formula; space group; functional; remark; magnetic moment [μB/atom]
Pt7Ni; Fm-3m; AM05; doubtful; 0.23